PBEsol predicts that a single Mn atom adsorbed on Pt(100) (remark: the same calculation in r2SCAN+rVV10 missed its lab check on barriers) has a ΔE_hop, easy direction of 0.970 eV and an Ea for exchange with a surface atom of 0.734 eV.